formula & symmetry & system & theory & remark & result & experiment \\
\hline
SnGeSSe & - & 2D slab, +1% in-plane biaxial strain & PBEsol & doubtful & VBM depth below vacuum 4.86 eV & - \\
Ba2SI2 & Ibam & +3% uniaxial strain along [010] & PET-MAD-S 1.6 (machine-learned potential) & - & total energy per atom referenced to zero strain 3.136 meV atom⁻¹; uniaxial stress σ (positive in tension) 0.725 GPa & - \\
Hf2Zr3CN4 & I4mm & - & PBE & - & mean density of states in a window of roughly ±0.2 eV centred on EF 0.310 states/eV per atom & - \\
cubic Sr2ZnMoO6 & Fm-3m & +2% [001] uniaxial strain, lateral dimensions fixed & PBE & - & theoretical smallest direct gap 2.283 eV & - \\
trigonal ordered GeS1.75Se0.25 & P3m1 & - & PBE+D3 & - & mean atomic volume 20.4 A^3/atom & - \\
orthorhombic Co2Pt3PdNi2 & Pmm2 & -3% equibiaxial strain in (100), other strain components zero & PBE & - & magnetic moment 0.82 Bohr magnetons per atom & - \\
monoclinic ordered Sc0.5In0.5N & C2/m & +2.25% (001) biaxial strain & LDA & - & mean atomic volume 12.0 A^3/atom & - \\
orthorhombic Pb2ZrTiO6 (PZT 50/50) & Pmm2 & +1.5% (010) biaxial strain & HSE06 & doubtful: the step to a band edge, which was taken from another method's bands, may not hold here & theoretical bandgap energy 3.61 eV & - \\
Ge5Sn & P2/m & -1.2% biaxial strain in the (001) plane & PBEsol & - & mean atomic volume 24.4 A^3/atom & - \\
trigonal Co2Ni2SiGe & P3m1 & P = 2.5 GPa & PBEsol & - & theoretical bandgap energy 0.00 eV & - \\
SnSiO4 & Cc & +1.2% uniaxial strain along [010] & PBEsol & - & mean atomic volume 16.8 A^3/atom & - \\
monoclinic Na2CoSnO4 & C2/m & -1% (001) biaxial strain & PBE & doubtful & conduction-band effective mass 2.14 m₀ & - \\
MgCdSSe & R3m & +2.4% uniaxial strain along [0001] & HSE06@PBE & - & theoretical smallest direct gap 2.536 eV & - \\
TlSe-type In0.5Ga0.5Te & - & - & LDA & - & mean atomic volume 27.2 A^3/atom & - \\
α-cesium tin bromide & - & - & PBEsol & - & bulk modulus B 23 GPa & - \\
YCrO3 & Pnma & -1.5% biaxial strain in the (001) plane, other dimensions held & PBE & not the ground state & maximum site-projected spin moment 2.742 μB; total energy per atom referenced to zero strain 7.609 meV atom⁻¹; average in-plane stress (tensile positive) -7.083 GPa & unstrained YCrO3 (orthorhombic perovskite, Pnma): ordered moment 3 μB (for Cr, neutron diffraction) \\